Calculations on Si: silicon with 2 O added, structure 762746 with PBEsol yield an energy relative to the starting structure of -0.39 eV.